Computed values

| formula | space group | case | method | remark | result |
|---|---|---|---|---|---|
| CsPO₃ | Pnma, orthorhombic | (001) facet | r²SCAN | - | E_ads(H₂O) on a metal or metalloid ion -0.67 eV; E_ads(NH₃) on a metal or metalloid ion -0.48 eV; cation-site adsorption energy of H₂O relative to that of NH₃ -0.20 eV |
| InCrO₃ | R-3, rhombohedral | (11-20) facet, on: cation | r²SCAN | with the H2O split | E_ads(H₂O) on a metal or metalloid ion -1.98 eV; cation-site adsorption energy of H₂O relative to that of NH₃ -0.23 eV |
| Ca₃In₂O₆ | Pmc2₁, orthorhombic | (001) facet | r²SCAN | with the H2O split | E_ads(H₂O) on a metal or metalloid ion -2.67 eV |
| pyrophanite (MnTiO3) | R-3 | (0001) surface | r2SCAN+U | - | E_ads(H₂O) on a metal or metalloid ion -0.88 eV; E_ads(NH₃) on a metal or metalloid ion -0.99 eV; cation-site adsorption energy of H₂O relative to that of NH₃ 0.11 eV |